Computed values

Compound & Space group & Case & Method & Remark & Result \\
\hline
RuCr$_2$NbCN & Pm & +1% biaxial strain in the (001) plane & PBE & - & unit-cell parameter a 6.178 Å; b-axis length 3.114 Å; c-axis lattice parameter 7.057 Å; ρ$_{calc}$ 7.927 g/cc; ⟨d$_{NN}$⟩ 1.961 Å; min. Cr–1NN distance 1.818 Å \\
tungsten trioxide & Pm-3m & +3% uniaxial strain along [111] & PBE & - & lowest q = 0 optical phonon frequency ν$_{opt}$ (minus sign if imaginary) -314.3 cm^-1 \\
MoRe$_2$O$_9$ & Cmmm & - & PET-OMAD-S (machine-learned potential) & without LO-TO splitting & highest-frequency Γ mode without LO–TO splitting 854 cm^-1 \\
In$_3$BN$_4$ & Cm & - & PET-MAD-S 1.6 (machine-learned potential) & - & average volume per atom 13.0 Å³/atom \\